Q: What does r2SCAN+rVV10 give for Co<sub>2</sub>SbAsSe<sub>2</sub> [P2<sub>1</sub>, monoclinic]?
A: The E<sub>f</sub> is -0.34 eV/atom.

Q: What does DFT (PBEsol) give for Cu<sub>3</sub>AsS<sub>4</sub> [P-43m, cubic] (+2.4% biaxial strain in the (001) plane, other dimensions held)?
A: The lowest zone-centre optic mode frequency (negative when imaginary) is 83.65 cm^-1.

Q: What does HSE06 hybrid DFT give for ordered MgAs<sub>0.5</sub>P<sub>1.5</sub> [C2, monoclinic]?
A: The theoretical E<sub>g</sub> is 1.82 eV.

Task: estimate the GFN1-xTB (tight binding) result for InGa5As6 [P31m] (+3% uniaxial strain along [11-20]).
Answer: lowest zone-centre optic mode frequency (negative when imaginary) 40.72 cm^-1